{"compound": "Cr3RhB3", "space_group": "No. 63", "method": "r2SCAN", "largest spin moment within a sphere [μB]": 2.03}